Calculated properties

Crystal	Symmetry	Case	Functional	Remark	Transverse Lorentz-force magnetoresistance Δρ/ρ (mean over three axes, B × MFP = 100 T nm) [%]	Transverse Lorentz-force magnetoresistance Δρ/ρ (mean over three axes, B × MFP = 1000 T nm) [%]	Orbital Δρ/ρ (B ∥ I, three-axis average, Bℓ = 100 T nm) [%]	Orbital Δρ/ρ (B ∥ I, three-axis average, Bℓ = 1000 T nm) [%]
Cu3Au-type HfIr3	-	after r2SCAN structural relaxation	LAK + Boltzmann transport with a constant mean free path	not checked against measurements	0.94	29	0.42	7.8
Ru2Al3	I4/mmm	r2SCAN structure	PBEsol + Boltzmann transport with a constant mean free path	not checked against measurements	0.71	26	0.14	7.2